First-principles data

BiCuPdSe3 (P212121) by r2SCAN meta-GGA => elastic modulus c44 14.3 GPa, elastic modulus c55 27.6 GPa, elastic modulus c66 26.7 GPa
MnInZrSe3 (Cmcm, no. 63) by r2SCAN meta-GGA => DOS at the Fermi level 0.33 per eV per atom
La5Mg (P4/mmm) by r2SCAN meta-GGA => reflectance trough wavelength 530 nm, reflectance at the dip 62 %
LaY2Pd9 (R-3m, no. 166) by r2SCAN meta-GGA => principal component of the electric field gradient at the lanthanum site 12.5 ×10²¹ V/m², asymmetry parameter of the electric field gradient at La 0.00, magnitude of the La quadrupole coupling constant 62.4 MHz, highest La NQR frequency 13.4 MHz, principal component of the electric field gradient at the yttrium site 2.13 ×10²¹ V/m², asymmetry parameter of the electric field gradient at Y 0.00
Ca2Si5N8 (P21) by r2SCAN meta-GGA => Si 3p electron count per atom (filled states) 1.1, occupied Si 3p band center relative to the valence band maximum -5.02 eV, N 2p electron count per atom (filled states) 4.6, occupied N 2p band center relative to the valence band maximum -3.32 eV
V3TeCl7 (P3m1, no. 156) by r²SCAN+U+rVV10 => nearest-neighbour V–Cl distance 2.39 angstrom, nearest-neighbour V–Te distance 2.69 angstrom
TlAgBaCl6 (P312, no. 149) by r²SCAN+rVV10 => electron band mass 1.00 mₑ
WMo6Cr (P4/mmm) by r2SCAN meta-GGA => m(W) 0.13 μ_B, m(Cr) 1.28 μ_B